{"formula": "Y2MgPdO6", "sg": "P2_1/c", "case": "holes", "xc": "r2SCAN + SOC", "highest power factor over relaxation time (300 K) [×10¹⁰ W/(m K² s)]": 15, "highest power factor over relaxation time (600 K) [×10¹⁰ W/(m K² s)]": 22, "highest power factor over relaxation time (900 K) [×10¹⁰ W/(m K² s)]": 24}